Simulation summary

Within HISS, oxygen interstitial defect in a-In-Zn-O, In/Zn = 1/5 (at a site where it rests at charge 0 as a peroxide ion, with O bonded to In at 2.13 Å, In at 2.44 Å, and O bonded to Zn at 1.97 Å, Zn at 2.07 Å, In at 2.22 Å) (remark: a learned potential made the glass; not checked against measurements, and a related check on crystals missed; one site in one model) is found to have a (0/2−) thermodynamic transition level below the conduction band edge of 1.44 eV and a (0/2−) thermodynamic transition level above the valence band edge of 1.64 eV. one N atom replacing one O atom in amorphous In-Ga-Zn oxide (In:Ga:Zn atomic ratio 2:1:3) (former O site (originally 3 × In at 2.10/2.10/2.26 Å, 1 × Zn at 2.17 Å)) was studied in DD-PBE0 (remark: a learned potential made the glass; not checked against measurements, and a related check on crystals missed; one site in one model), where its (+/−) thermodynamic transition level below the conduction band edge equals 0.84 eV and its (+/−) thermodynamic transition level above the valence band edge equals 2.21 eV. Within HSE06 (relaxed in HSE06), one Cl atom replacing one O atom in amorphous In-Ga-Zn oxide (In:Ga:Zn atomic ratio 1:2:1) (O site originally coordinated by two Ga at 1.84 and 1.87 Å and one Zn at 2.33 Å) (remark: a learned potential made the glass; not checked against measurements; one site in one model) is found to have a (+/−) thermodynamic transition level below the conduction band edge of -0.81 eV. Within HSE06 (relaxed in HSE06), one N atom replacing one O atom in amorphous In-Ga-Zn oxide (In:Ga:Zn atomic ratio 2:1:1) (O site, original bond lengths 1.94 Å (Zn) and 2.12, 2.14, 2.19 Å (In)) (remark: a learned potential made the glass; not checked against measurements, and a related check on crystals missed; one site in one model) is found to have a (0/−) thermodynamic transition level below the conduction band edge of 1.22 eV and a (0/−) thermodynamic transition level above the valence band edge of 1.21 eV. Within HISS, self-trapped holes (a peroxide at charge +2) in amorphous In-Zn oxide (In:Zn = 1:3) (on atoms within a few Å of an O site at the top of the valence band, originally bonded to Zn at 1.96 Å, Zn at 2.03 Å, In at 2.17 Å, In at 2.18 Å) (remark: a learned potential made the glass; not checked against measurements, and a related check on crystals missed; a single hole may be bound too weakly; one site in one model; a lower form of another sort isn't counted) is found to have a (2+/+) thermodynamic transition level below the conduction band edge of 1.37 eV, a (+/0) thermodynamic transition level below the conduction band edge of 2.12 eV, a (2+/+) thermodynamic transition level above the valence band edge of 1.60 eV and a (+/0) thermodynamic transition level above the valence band edge of 0.84 eV. Within r2SCAN, Cl on O's site in amorphous InGaZnO4 of low density (5.53 g/cm³) (at an O site originally bonded to In at 2.14 Å, In at 2.18 Å, In at 2.25 Å, In at 2.26 Å) (remark: a learned potential made the glass; not checked against measurements; one site in one model; the ion has left its site, so it's more like an interstitial near a neutral vacancy; in a larger cell the conduction band may take its electrons) is found to have a (+/−) thermodynamic transition level below the conduction band edge of -0.53 eV. interstitial H in amorphous In-Ga-Zn-O with an In:Ga:Zn atomic ratio of 5:1:6 (avg. over sites) was studied in DD-PBE0 (remark: a learned potential made the glass; not checked against measurements; some of its traps are shallow in r2SCAN, and may ionise in a larger cell), where its (+/−) thermodynamic transition level below the conduction band edge equals -0.49 eV and its E_CBM − ε(+1/-1), with any energy-lowering hop made in each charge state equals -0.48 eV. Within r2SCAN, self-trapped holes (a peroxide at charge +2) in amorphous In-Ga-Zn oxide (In:Ga:Zn = 2:1:2) (on atoms within a few Å of an O site at the top of the valence band, originally bonded to In at 2.02 Å, In at 2.08 Å, Zn at 2.14 Å) (remark: a learned potential made the glass; not checked against measurements, and a related check on crystals missed; one site in one model; includes a lasting rearrangement of the glass; the holes would rather be in the valence band) is found to have a (2+/0) thermodynamic transition level below the conduction band edge of 1.26 eV and a (2+/0) thermodynamic transition level above the valence band edge of -0.10 eV.